neutral Ge–Si bond hydrolysis in GeHF₂–SiH₃ (SiGe cluster model) in water, extra explicit H2O: 3, medium: pure water, mechanism: associative | ωB97M-V/SMD//B3LYP-D4 (remark: this method missed its lab check; ωB97M-V's barriers for Ge and SiGe are far above those from measured etch rates) | gas-phase electronic energy term in the Gibbs free energy barrier ΔG‡ at 25 °C 141.0 kJ/mol | ΔΔG‡_solv (continuum model, 25 °C) -11.3 kJ/mol | zero-point energy contribution to the Gibbs free energy of activation at 25 °C -5.0 kJ/mol | thermal enthalpy term ΔH‡_therm of the Gibbs energy of activation at 25 °C 0.0 kJ/mol | ΔG‡ − ΔH‡ at 25 °C (entropic term, −TΔS‡) 41.0 kJ/mol
two-atom system of uncharged Al and Bi in free space, lowest state found, E(AB) − E(A) − E(B) | scalar-relativistic ωB97M-V (remark: not checked against measurements) | pair potential V(r) at r = 0.25 Å 10113.4 eV | pair potential V(r) at r = 0.3 Å 6511.8 eV | pair potential V(r) at r = 0.35 Å 4409.9 eV | pair potential V(r) at r = 0.4 Å 3090.9 eV | pair potential V(r) at r = 0.45 Å 2213.2 eV | pair potential V(r) at r = 0.5 Å 1616.0 eV
an isolated pair of neutral Ar and Lu atoms, lowest electronic state found, relative to the separate atoms | scalar-relativistic PBE0 (remark: not checked against measurements) | pair potential V(r) at r = 3.5 Å 0.053 eV
gallium nitride, hydrogen–lithium complex (Hᵢ–Li_Ga), spin state with total moment 2 μB for defect charge +1 and 1 μB for defect charge 0 | DD-r2SCAN (remark: from an extrapolated curve; such values missed their lab check) | energy released on relaxing charge state +1 from the equilibrium geometry of charge state 0 to its own 0.64 eV | Huang–Rhys factor in charge state +1, starting from the geometry of charge state 0 16
clean (110) surface of tungsten, reaction [C7H5O]* + Mo(CO)6 → [C7H5O]Mo(CO)5* + CO at a full inhibitor layer of benzaldehyde (bound by benzaldehyde → C7H5O* + ½ H2; 2.0 per nm²), at a gas pressure of 10 Pa, in a 1.48 nm² simulation cell | transition-state theory on optB88-vdW//r2SCAN+rVV10 (remark: not checked against measurements; with estimated vibrations) | log k (base 10, k in s⁻¹) for the surface reaction from the adsorbed state at 250 °C 0.1
surface reaction AlH₂(CH₃)_ads → AlH₂_ads + CH₃_ads at the Al/Ir-terminated (110) surface of IrAl | harmonic transition-state theory on rev-vdW-DF2 (remark: this method missed its lab check on barriers; a bond is so stretched that an adsorbate may be little more than its pieces; the barrier may be far too high, as the path may not begin at the reactant's lowest pose) | log10(k_f/s⁻¹) at 200 °C -2.8 | log10(k_f/s⁻¹) at 300 °C -0.3 | log10(k_f/s⁻¹) at 400 °C 1.5 | 300 °C reverse rate constant per site at unit coverages, log10(k/s⁻¹) 6.0
one extra H2O molecule (intact or dissociated into two OH groups) in low-density a-InGaZnO₄ (5.24 g/cm³) | HSE06 (relaxed in HSE06) (remark: a learned potential made the glass; not checked against measurements, and a related check on crystals missed) | standard deviation over sites beside voids of the energy as two hydroxyls less that as the whole molecule 0.18 eV
gas-phase bond fission of WH₂F₂ yielding WHF₂ + H | B2GP-PLYP-D3(BJ)//ωB97X-D3(BJ) (remark: not checked against measurements; a ground state's spin is unsure) | ΔE_diss(0 K) 2.93 eV
Al-doped Ir(111) (one substitutional dopant, site 2.2 Å below the surface) | rev-vdW-DF2 (remark: this method missed its lab check on pure metals) | energy to replace one iridium atom with aluminum using the elemental solids as reservoirs -1.81 eV | E_segr from a like site at 4.4 Å depth to this site (negative if exothermic) -0.53 eV
SiCl₃ + SiH₃Cl abstraction channel of the gas-phase SiCl₄ + SiH₃ reaction | PBE0-D3(BJ)//ωB97X-D3(BJ) | Δ_rH(298 K) -0.6 kJ/mol
Y-doped wurtzite Al₀.₇₅Sc₀.₂₅N with Y on 2.08% of cation sites, 0 GPa, Al₃₅Sc₁₂YN₄₈ quasirandom supercell, single configuration | DFT-LDA (remark: not checked against measurements) | cell parameter a 3.215 Å | unit-cell dimension along the c axis 4.958 Å
gaseous In(iPr)3, name: triisopropylindium | binary-encounter-Bethe (BEB) theory on Hartree-Fock orbitals with an ωB97M-V threshold (remark: not checked against measurements) | total electron-impact ionization cross section Q_ion(8 eV) 0.0620 Å² | total electron-impact ionization cross section Q_ion(10 eV) 0.983 Å² | total electron-impact ionization cross section Q_ion(12 eV) 1.85 Å² | total electron-impact ionization cross section Q_ion(15 eV) 4.31 Å² | total electron-impact ionization cross section Q_ion(20 eV) 10.6 Å² | total electron-impact ionization cross section Q_ion(30 eV) 19.9 Å²
interstitial H in amorphous In-Si oxide (In:Si = 5:1), charge -1, as a hydroxyl whose O is bonded to In at 2.18 Å, In at 2.42 Å, In at 2.49 Å, with the next O 1.97 Å from H | r2SCAN meta-GGA (remark: a learned potential made the glass; this method's wavenumbers just missed their lab check) | ν_O-H (harmonic) 3479 cm⁻¹ | interatomic distance of the O–H bond 0.980 Å | Bader charge of H 0.59 e
B2 PdCu (Pm-3m, cubic), no grain boundaries, completely diffuse surface scattering, orientation average | r2SCAN + a Boltzmann size-effect model (remark: not checked against measurements; its bulk resistivity comes from a calculation that missed its lab check) | line resistivity at 295 K (5 nm CD, aspect ratio 1) 23.7 μΩ cm | line resistivity at 295 K (10 nm CD, aspect ratio 1) 13.9 μΩ cm | line resistivity at 295 K (20 nm CD, aspect ratio 1) 8.87 μΩ cm | line resistivity at 295 K (50 nm CD, aspect ratio 1) 5.73 μΩ cm
amorphous SiO₂ with 4.1 OH/nm², reaction O-H* + Si(NCO)4 → O-Si(NCO)3* + HNCO, surface cell area 1.45 nm² | r2SCAN+rVV10 (remark: this method missed its lab check on barriers; one patch of a glass that a learned potential made; the adsorbed and transition states count from slightly different forms of the surface; the slab has a lower form) | transition-state energy relative to the adsorbed state 1.37 eV
amorphous Al₂O₃ bearing 7.2 fluorine atoms per square nanometer, surface Al atom (bonded to F and 4 O, and to Cl of the adsorbate; 1.7 Å below the adsorbate-free surface's top heavy atom) beside intact adsorbed AlCl3, at a coverage of 0.90/nm² | HSE06 ΔSCF on r2SCAN+rVV10 geometries (remark: its lab check passed, but had no case like this; one small patch, and a learned potential made the glass; the surface is metastable, as it has a lower form; its calibration, in a metal, may not carry over; a bond of the surface opens) | Al 2p3/2 binding energy (referenced to the vacuum level of the adsorbate-free surface, calibrated to one measured line) 81.81 eV
surface reaction of acac ligands with adsorbed CH₃OH to adsorbed Hacac and CH₃O on Ru(10-11), Hacac: acetylacetone (enol), acac: acetylacetonate | RPBE//rev-vdW-DF2 (remark: not checked against measurements) | energy change of the surface reaction, each species adsorbed on its own 0.03 eV
N_O in amorphous In-Ga-Zn-O (In:Ga:Zn = 4:2:3), first shell of the O site before the defect is introduced: Ga at 1.85 Å, In at 2.09 and 2.14 Å | HSE06 (relaxed in HSE06) (remark: a learned potential made the glass; not checked against measurements, and a related check on crystals missed; one site in one model; includes a lasting rearrangement of the glass) | incorporation energy of ½N₂ into the O vacancy (initial charge 0, final charge -1, Fermi energy at the CBM, negative if exothermic) 0.68 eV | incorporation energy of ½N₂ into the O vacancy (initial charge +2, final charge -1, Fermi energy at the CBM, negative if exothermic) 0.72 eV
the gas-phase dissociative electron attachment e⁻ + ZrOBr → ZrO⁻ + Br | r2SCAN-D4//ωB97X-D3(BJ) (remark: not checked against measurements) | thermochemical reaction threshold ΔE(0 K) 3.26 eV
amorphous HfO₂ with 6.7 OH/nm², BCl3 adsorbed, surface cell area 1.19 nm² | transition-state theory on optB88-vdW//r2SCAN+rVV10 (remark: not checked against measurements; includes a surface proton's move; one patch of a glass that a learned potential made) | Arrhenius activation energy of molecular desorption at 250 °C 2.01 eV | log10 of the first-order rate constant for molecular desorption in s⁻¹ at 150 °C -6.6 | log10 of the first-order rate constant for molecular desorption in s⁻¹ at 250 °C -2.0 | log10 of the first-order rate constant for molecular desorption in s⁻¹ at 350 °C 1.1 | log10 of the first-order rate constant for molecular desorption in s⁻¹ at 450 °C 3.3
o-Hf₀.₅Zr₀.₅O₂ layer with a TiN(111) electrode on each side, N atom (bonded to 6 Ti at 2.13 to 2.16 Å; 3.0 Å from the defect's centre; 3.5 Å into the electrode from the electrode's outer plane that the polarization points towards) at an N vacancy (3.5 Å into the electrode from the electrode's outer plane that the polarization points towards) in a stack | r2SCAN ΔSCF (remark: atoms' shifts narrowly missed their lab check; one small model of the interface; the stack's own moments are left out) | N 1s core-level shift relative to the same atom in the defect-free structure 0.07 eV
polar orthorhombic Hf₀.₅Zr₀.₅O₂ (space group 29) with cation-site Sc at 12.5% and compensating O vacancies on 3.12% of the O sublattice, (111) thin film under +2% epitaxial strain, equal biaxial, one Hf₁₄Zr₁₄Sc₄O₆₂ SQS supercell, single-domain, Cartesian 1 along the longest lattice vector of the polar cell, 3 along +P with fluorite as the zero of polarization | r2SCAN+rVV10 (remark: not checked against measurements; the polar phase is strongly distorted) | e31 -0.26 C m⁻² | e32 -2.06 C m⁻² | e15 -0.10 C m⁻² | e24 0.54 C m⁻²
zirconium ruthenium carbide (ZrRu₃C) (Pm-3m, cubic), r2SCAN-relaxed structure | r2SCAN meta-GGA | Sharvin conductance per unit area through the (001) plane 0.479 ×10¹⁵ S/m² | Sharvin conductance per unit area through the (110) plane 0.440 ×10¹⁵ S/m² | Sharvin conductance per unit area through the (111) plane 0.451 ×10¹⁵ S/m²
Σ33 (714)[11-2] symmetric tilt grain boundary in CsCl-type RuAl | r2SCAN meta-GGA (remark: not checked against measurements; the work of separation may be too high) | work of separation 3.61 J/m^2